DFT results

Calculations on monoclinic In2 Mg1 Ni2 (P21/m) with r²SCAN yield a Ni 3d PDOS per atom integrated over occupied states of 9.0, a normalized first moment of the occupied Ni 3d projected density of states about EF of -1.53 eV, an In 5s PDOS per atom integrated over occupied states of 1.2, a normalized first moment of the occupied In 5s projected density of states about EF of -5.98 eV, an In 5p PDOS per atom integrated over occupied states of 2.5 and a normalized first moment of the occupied In 5p projected density of states about EF of -3.23 eV.

Calculations on CsW(PO4)2 (C2/m) with r²SCAN+U yield a Cs 5p PDOS per atom integrated over occupied states of 6.0, a DOS-weighted average of E − E_VBM over occupied Cs 5p states of -6.46 eV, a W 5d PDOS per atom integrated over occupied states of 3.2, a DOS-weighted average of E − E_VBM over occupied W 5d states of -5.31 eV, a P 3p PDOS per atom integrated over occupied states of 1.1 and a DOS-weighted average of E − E_VBM over occupied P 3p states of -6.32 eV.

With r²SCAN, we obtain for orthorhombic Co1 Pt6 Rh2 (Fmmm) a Co 3d PDOS per atom integrated over occupied states of 7.5, a normalized first moment of the occupied Co 3d projected density of states about EF of -2.98 eV, a Rh 4d PDOS per atom integrated over occupied states of 8.2, a normalized first moment of the occupied Rh 4d projected density of states about EF of -2.94 eV, a Pt 5d PDOS per atom integrated over occupied states of 8.9 and a normalized first moment of the occupied Pt 5d projected density of states about EF of -3.56 eV.

With r²SCAN, we obtain for monoclinic Ag2 Cs2 F6 Pb1 (C2/m) a Cs 5p PDOS per atom integrated over occupied states of 5.9, a DOS-weighted average of E − E_VBM over occupied Cs 5p states of -6.77 eV, an Ag 4d PDOS per atom integrated over occupied states of 9.9, a DOS-weighted average of E − E_VBM over occupied Ag 4d states of -1.57 eV, a Pb 6s PDOS per atom integrated over occupied states of 1.9 and a DOS-weighted average of E − E_VBM over occupied Pb 6s states of -5.07 eV.

Calculations on C2H8NBr (P21/m) with r²SCAN+rVV10 yield a Br 4p PDOS per atom integrated over occupied states of 5.7 and a DOS-weighted average of E − E_VBM over occupied Br 4p states of -0.50 eV.

Calculations on monoclinic tristrontium phosphate (P21/c) with r²SCAN yield a P 3p PDOS per atom integrated over occupied states of 1.0, a DOS-weighted average of E − E_VBM over occupied P 3p states of -4.43 eV, an O 2p PDOS per atom integrated over occupied states of 5.1 and a DOS-weighted average of E − E_VBM over occupied O 2p states of -2.14 eV.

Calculations on orthorhombic Ba3 Pd1 Sb2 (Pnma) with r²SCAN+rVV10 yield a Sb 5p PDOS per atom integrated over occupied states of 4.7 and a DOS-weighted average of E − E_VBM over occupied Sb 5p states of -1.67 eV.

With r²SCAN, we obtain for orthorhombic Al1 Fe2 Y6 (Immm) an Y 4d PDOS per atom integrated over occupied states of 2.1, a normalized first moment of the occupied Y 4d projected density of states about EF of -1.32 eV, a Fe 3d PDOS per atom integrated over occupied states of 6.8, a normalized first moment of the occupied Fe 3d projected density of states about EF of -2.18 eV, an Al 3p PDOS per atom integrated over occupied states of 2.6 and a normalized first moment of the occupied Al 3p projected density of states about EF of -1.53 eV.

Calculations on orthorhombic Cu1 In1 Ti1 Zn1 (Pmmm) with r²SCAN yield an In 5s PDOS per atom integrated over occupied states of 1.4, a normalized first moment of the occupied In 5s projected density of states about EF of -6.18 eV, an In 5p PDOS per atom integrated over occupied states of 2.8 and a normalized first moment of the occupied In 5p projected density of states about EF of -3.37 eV.

With r²SCAN+rVV10, we obtain for orthorhombic diantimony tritelluride (Fdd2) a Sb 5s PDOS per atom integrated over occupied states of 1.9, a normalized first moment of the occupied Sb 5s projected density of states about EF of -9.15 eV, a Sb 5p PDOS per atom integrated over occupied states of 2.8, a Te 5s PDOS per atom integrated over occupied states of 1.9, a normalized first moment of the occupied Te 5s projected density of states about EF of -11.16 eV and a Te 5p PDOS per atom integrated over occupied states of 4.2.

With r²SCAN, we obtain for tetragonal Rh5 Ru1 (P4/mmm) a Ru 4d PDOS per atom integrated over occupied states of 7.1, a normalized first moment of the occupied Ru 4d projected density of states about EF of -3.21 eV, a Rh 4d PDOS per atom integrated over occupied states of 8.1 and a normalized first moment of the occupied Rh 4d projected density of states about EF of -3.17 eV.

With r²SCAN+rVV10, we obtain for trigonal Cu2 K1 Sb2 Y1 (P-3m1) a K 3p PDOS per atom integrated over occupied states of 6.0, a normalized first moment of the occupied K 3p projected density of states about EF of -14.91 eV, an Y 4d PDOS per atom integrated over occupied states of 2.1, a normalized first moment of the occupied Y 4d projected density of states about EF of -2.94 eV, a Cu 3d PDOS per atom integrated over occupied states of 9.8 and a normalized first moment of the occupied Cu 3d projected density of states about EF of -3.25 eV.

Calculations on rhombohedral Ce3 Pu1 Rb4 Se8 (R-3m) with r²SCAN+rVV10 yield a Pu 5f PDOS per atom integrated over occupied states of 5.3, a DOS-weighted average of E − E_VBM over occupied Pu 5f states of -1.12 eV, a Se 4p PDOS per atom integrated over occupied states of 4.8 and a DOS-weighted average of E − E_VBM over occupied Se 4p states of -2.65 eV.

Calculations on Rb3AcBi2S6 (C2/m) with r²SCAN+rVV10 yield an Ac 5f PDOS per atom integrated over occupied states of 0.5, a DOS-weighted average of E − E_VBM over occupied Ac 5f states of -2.92 eV, a S 3p PDOS per atom integrated over occupied states of 4.9 and a DOS-weighted average of E − E_VBM over occupied S 3p states of -1.40 eV.

Calculations on tetragonal Al1 Ni12 Sb3 (P4/mmm) with r²SCAN yield a Ni 3d PDOS per atom integrated over occupied states of 8.9, a normalized first moment of the occupied Ni 3d projected density of states about EF of -2.06 eV, an Al 3p PDOS per atom integrated over occupied states of 2.4, a normalized first moment of the occupied Al 3p projected density of states about EF of -4.31 eV, a Sb 5s PDOS per atom integrated over occupied states of 1.6 and a normalized first moment of the occupied Sb 5s projected density of states about EF of -11.12 eV.

With r²SCAN, we obtain for cubic Hf1 Ni1 Rh1 Sc1 (F-43m) a Sc 3d PDOS per atom integrated over occupied states of 1.8, a normalized first moment of the occupied Sc 3d projected density of states about EF of -2.68 eV, a Hf 5d PDOS per atom integrated over occupied states of 3.0, a normalized first moment of the occupied Hf 5d projected density of states about EF of -2.87 eV, a Ni 3d PDOS per atom integrated over occupied states of 8.9 and a normalized first moment of the occupied Ni 3d projected density of states about EF of -2.15 eV.